{"formula": "Sc5TiIn6", "sg": "Immm", "xc": "DFT (r2SCAN)", "d ln M/d ln V": 0.56, "hydrostatic bulk modulus [GPa]": 75.0}
{"formula": "CoIn", "sg": "P6/mmm", "xc": "DFT (r2SCAN)", "d ln M/d ln V": 0.63, "hydrostatic bulk modulus [GPa]": 101}
{"formula": "Cr5B6", "sg": "Cmmm", "xc": "DFT (r2SCAN)", "d ln M/d ln V": 7.63, "hydrostatic bulk modulus [GPa]": 247}
{"formula": "K2IrBr6", "sg": "Fm-3m", "xc": "r2SCAN+rVV10", "d ln M/d ln V": 0.07, "hydrostatic bulk modulus [GPa]": 21.1}
{"formula": "MgTi2Ni3", "sg": "P4/mmm", "xc": "DFT (r2SCAN)", "d ln M/d ln V": 0.94, "hydrostatic bulk modulus [GPa]": 121}
{"formula": "FePt5Bi", "sg": "P4/mmm", "xc": "DFT (r2SCAN)", "d ln M/d ln V": 0.52, "hydrostatic bulk modulus [GPa]": 171}
{"formula": "Ti4Co3Cu", "sg": "Pmmm", "xc": "DFT (r2SCAN)", "d ln M/d ln V": 1.86, "hydrostatic bulk modulus [GPa]": 152}
{"formula": "FeCo6Si3", "sg": "P21/m", "xc": "DFT (r2SCAN)", "d ln M/d ln V": 0.50, "hydrostatic bulk modulus [GPa]": 232}